First-principles data

When the aqueous cleavage of the Si-O bond of Si(CH3)3-OSiH3 (a cluster model of a low-k organosilicate) by H2F3⁻ (3 further explicit waters, etchant at 1 mol/L, direct path with no adduct) is calculated with LC-ωPBE-D3(BJ)/SMD//B3LYP-D4 (remark: this method missed its lab check; the change with temperature is unreliable), the decadic logarithm of the Eyring–Polanyi rate per bond in s⁻¹ at 80 °C with etchant at 1 mol dm⁻³ is -1.1.
When Sr_Pb at the 180° domain wall parallel to (100) in the tetragonal phase of PbTiO3 (under SrTiO3 epitaxial constraint on a and b, charge state 0, defect at (0, 0, 0) in paraelectric-cell coordinates, wall area per defect 65 Å², wall advancing as a flat plane) is calculated with LDA on r2SCAN+rVV10 geometries (remark: not checked against measurements; may not be converged with the cell's length), the E_a for the wall step through the defect, easier direction is 0.295 eV, the activation energy of the single wall step that crosses the defect, taken in the harder direction is 0.397 eV, the maximum cumulative energy rise as the domain wall passes the defect, easier direction is 0.465 eV, the overall migration barrier of the domain wall past the defect in the harder direction is 0.473 eV and the domain-wall motion barrier without the defect, for the same wall area is 0.360 eV.
We ran DFT (LDA) on layered hexagonal GaN alloyed with Zn and Hf (25% and 25% of the cation sublattice, respectively), flat layers imposed (fully relaxed, single Ga24Zn12Hf12N48 SQS) (remark: not checked against measurements) and found that its ΔE vs. wurtzite (B4) is 184.0 meV per formula unit.
We ran PBEsol on HSE06 geometries on a substitutional Cu impurity at the Ti site in rutile titanium dioxide (P42/mnm, no. 136) (charge +2, spin 5/2, about C1 symmetry, nucleus: Cu with 6 O at 1.95 to 1.97 Å, part of the defect and with the most spin) (remark: a lower, rearranged state exists; not a gapped ground state in this method) and found that its ∫(ρ↑ − ρ↓) dV over the atom's Voronoi cell is 0.951 electrons.